compound, system, theory, remark, result
hydroxylated alpha-phase Al2O3 (0001) with 15.3 × 10¹⁴ bridging OH groups per cm², "Si atom (in SiH3; bonded to 3 H, and to O of the surface) of the adsorbed product of the step O-H* + Si2H6 → O-SiH3* + SiH4, at a coverage of 0.73/nm²", r2SCAN ΔSCF on r2SCAN+rVV10 geometries, not checked against measurements; the product may have lower forms, Si 2p3/2 core-level shift (CLS) from the line of Si with bonds to 3 H and to Si in gas-phase Si2H6 -0.99 eV; initial-state contribution to the Si 2p3/2 core-level shift relative to Si bonded to 3 H and Si in gas-phase Si2H6 -0.35 eV; core-hole screening contribution to the Si 2p3/2 binding energy shift with respect to Si bound to 3 H and another Si in gaseous Si2H6 -0.64 eV
a-SiO2 with OH coverage of 4.1 nm⁻², "Si atom (in C4H11OSi; bonded to O and 2 C, and to O of the surface) of the adsorbed product of the step O-H* + SiMe3(OEt) → O-SiMe2(OEt)* + CH4, at a coverage of 0.69/nm²", HSE06 ΔSCF on r2SCAN+rVV10 geometries, "not checked against measurements; one small patch, and a learned potential made the glass; the surface is metastable, as it has a lower form; the product may have lower forms", core-level Si 2p3/2 binding-energy shift (relative to Si bonded to O and 3 C in gaseous SiMe3(OEt)) 1.04 eV
NH2/NH-terminated β-Si3N4(0001) with 6.0 NH2 nm⁻² and 6.0 NH nm⁻², "Si atom (in C2H6ClSi; bonded to 2 C and Cl, and to N of the surface) of the adsorbed product of the step N-H* + SiMe3Cl → N-SiMe2Cl* + CH4, at a coverage of 0.67/nm²", PBEsol ΔSCF on r2SCAN+rVV10 geometries, not checked against measurements; the product may have lower forms, core-level shift (CLS) of Si 2p3/2 relative to the Si atom with 3 C and one Cl as nearest neighbors in the free Me3SiCl molecule -1.50 eV
clean (100) surface of silicon with p(2×2) ordering of buckled dimers, "Si atom (in C6H16NSi; bonded to 2 H and N, and to Si of the surface) of reacted SiH3(NiPr2) (split into C6H16NSi (on Si) and H (on Si)), at a coverage of 0.85/nm²", r2SCAN ΔSCF on r2SCAN+rVV10 geometries, not checked against measurements; other products may be lower, Si 2p3/2 core-level shift (CLS) referenced to Si coordinated by 3 H and N in gas-phase SiH3(NiPr2) -0.33 eV; initial-state part of the Si 2p3/2 shift (relative to Si bonded to 3 H and N in gaseous SiH3(NiPr2)) 2.13 eV; final-state (screening) part of the Si 2p3/2 shift (relative to Si bonded to 3 H and N in gaseous SiH3(NiPr2)) -2.46 eV